Simulation summary

Crystal & Space group & Method & Formation energy [eV/atom] \\
\hline
N4 Si2 Zr1 & Fd-3m & PBEsol & -1.1 \\
Sn2Pb2Ge4SeS7 & Cm & rVV10 & -0.5 \\
Ga3AsN2 & Cmc21 & LDA & -0.5 \\
Ba4 Nb1 O12 Sn2 Ti1 & I4/mmm & PBEsol & -2.7 \\